DFT results

We ran PBEsol on ZrTiSi4 (F222, no. 22) (+4.5% shear strain between [100] and [010]) and found that its calculated Eg is 0.0 eV.